Computed values

crystal	symmetry	case	method	result
PtSi2	Fm-3m	-	HSE	theoretical band gap 0.00 eV
MgCdScN	P2/m	1 + 1 superlattice	r²SCAN+D3(BJ)	energy of formation -0.08 eV/atom
RbHSO3	P-1	-	HSE	density 2.928 g/cm³; mean distance to the nearest neighbour 1.559 Å; lattice constant a 5.096 Å; lattice constant b 5.950 Å; lattice constant c 6.820 Å; mean distance from Rb to its 8 nearest neighbours 3.080 Å
MnFeCo	Cmme	SL with (m, n) = (2, 2)	GGA-PBEsol	density of states within about 0.4 eV of the Fermi level 1.373 states/eV per atom; spin polarisation near the Fermi level 11.24 %; largest spin moment on one atom 2.254 μB
CsScO2	R-3m	-	r²SCAN	energy of formation -2.81 eV/atom
Gd2SbO2	I4/mmm	-	HSE	density of states within about 0.4 eV of the Fermi level 0.122 states/eV per atom; spin polarisation near the Fermi level -0.99 %; largest spin moment on one atom 6.930 μB
CrZrTaC3	Imm2	-	PBEsol+DMFT	largest lasting moment of a d shell in the paramagnet 1.685 μB; largest instantaneous moment of a d shell 2.428 μB
MoWO6	P3	SL with (m, n) = (2, 2)	r²SCAN	energy of formation -2.15 eV/atom
HfTiTe3	P2_1/m	-	GGA-PBEsol	density of states within about 0.4 eV of the Fermi level 0.680 states/eV per atom
InBiSe2	R-3m	-	BLYP	shear modulus (Hill average) 17.11 GPa; Young's modulus (Hill average) 43.04 GPa; elastic constant C11 59.46 GPa; elastic constant C12 16.87 GPa; elastic constant C13 19.39 GPa; elastic constant C33 39.67 GPa
NbVTe4	P-3m1	SL with (m, n) = (2, 2)	PBEsol+DMFT	theoretical band gap 0.00 eV
BaSrO2	P-6m2	SL with (m, n) = (3, 3)	GGA-PBEsol	shear modulus (Hill average) 37.65 GPa; Young's modulus (Hill average) 98.03 GPa; Poisson's ratio (Hill average) 0.302; longitudinal speed of sound in a polycrystal 4.753 km/s; transverse speed of sound in a polycrystal 2.533 km/s; elastic Debye temperature 320.4 K